Formula  Space group  Case  Theory  Remark  E_vac − E_F [eV]  measured
ScZn2Zr  Fm-3m  (110) face, film thickness 11.6 Å  LDA  -  4.13  -
Y5Ag  P4/mmm  (110) surface, 10.0 Å film  HSEsol  -  2.83  -
AlS2Sn  I4/mcm  (100) face, film thickness 7.8 Å  r2SCAN+SOC  -  3.78  -
Cu2Ti  -  (10-10)-cut slab, approx. thickness 7 Å, Co instead of the outermost Cu  r2SCAN  doubtful  4.45  -
AuY  Cmcm  (100) face, film thickness 5.5 Å  r2SCAN+SOC  -  3.48  -
AuInSr  Pnma  (100) face, film thickness 7.7 Å  r2SCAN  -  3.64  -
CoPdSb2  P-3m1  (10-10) face, film thickness 10.3 Å  HSE06  -  4.69  -
Y5RhPd4  P4/mmm  (110) surface, 9.8 Å film  MS-B86bl  -  3.11  -
Co2NiCu2  I4mm  (110) surface, 3.5 Å film  PBEsol  -  4.88  -
Ti2TaCo3  P4/mmm  (101) surface, 8.2 Å film  r2SCAN  -  3.76  -
MnBiO4  -  (110) film, about 8 Å thick (on the ordered crystal's own axes)  HSE06  -  6.77  -
Ni2Si2TiW  P21/m  (010) face, film thickness 3.6 Å  HSE06  -  4.56  -
CaZn  R-3m  (11-20) surface, 10.9 Å film  HSE06  -  3.21  -
TiZn6Zr5  Cmmm  (010) face, film thickness 20.7 Å  PBEsol  -  4.03  -
Nb2Sn3  Cmce  (001) surface, 10.6 Å film  r2SCAN  -  4.26  -
NiSe  -  (0001)-cut slab, approx. thickness 8 Å, S instead of the outermost Se  LDA  -  5.31  -
Ni5Pd7  C2/m  (100) face, film thickness 16.3 Å  PBEsol  -  5.11  -
Mg2Pd3Sb  -  (11-20)-cut slab, about 9 Å thick, orientation given in the ordered crystal's axes, with cadmium in place of the outermost magnesium  r2SCAN  -  4.39  -
VMnAl2  F-43m  (110) surface, 16.6 Å film  HLE16  doubtful  5.01  -
Al2WZn  I-4m2  (100) face, film thickness 3.7 Å  HSEsol  -  3.99  -
HfN  P63/mmc  (11-20) surface, 7.9 Å film  r2SCAN+SOC  -  3.68  HfN (Fm-3m): work function 3.7 eV
S8SnTaW2  -  neutral vacant S site (next to 1 Ta and 2 W) in a sheet, periodic cell with 36 atoms  PBEsol  -  5.84  -
Al2H2Sr  -  (11-20)-cut slab, approx. thickness 14 Å, Cl instead of the outermost H  PBEsol  -  4.37  -
HfAg  -  (001) film, about 13 Å thick, with Ta for the outermost Hf  r2SCAN  -  4.69  -